PbTl2HgCl4 (space group C2/m, monoclinic), -3% biaxial strain parallel to (100)
functional: GW (G₀W₀@HSE06)
computed E_g: 3.2 eV

In5N2AsSb2 (space group Cm)
functional: r²SCAN+SOC
DOS within ~0.2 eV of E_F: 0.107 states/eV per atom

In2Ni9Sb (space group P-3m1, trigonal)
functional: DFT (r2SCAN)
ΔE_f: -0.1 eV per atom

rock-salt HfC (space group Fm-3m)
functional: DFT (LDA)
cell volume per atom: 12 Å3/atom